First-principles data

| Formula | Space group | Functional | Remark | Result |
|---|---|---|---|---|
| L10 NiPt | - | DFT (PBEsol) | doubtful | elastic modulus C11 413.5 GPa; polycrystalline Poisson's ratio ν (Hill average) 0.318; aggregate compressional wave velocity VP 4.849 km s⁻¹ |
| ZnTeO4 | F-43m, no. 216 | PET-OMAD-S (machine-learned potential) | - | elastic modulus C11 63.99 GPa; elastic modulus C12 60.81 GPa; elastic modulus C44 -2.67 GPa |
| AgSbCl4 | P3m1, no. 156 | DFT-LDA | doubtful: the cell is unstable against strain in DFT | elastic modulus C11 38.63 GPa; elastic modulus C12 37.36 GPa; elastic modulus C13 12.85 GPa; elastic modulus C33 18.50 GPa; elastic modulus C44 4.79 GPa |
| silver mercury germanide (Ag2HgGe) | F-43m, no. 216 | PET-MAD-S 1.6 (machine-learned potential) | - | elastic modulus C11 56.09 GPa; elastic modulus C12 81.61 GPa; elastic modulus C44 7.90 GPa |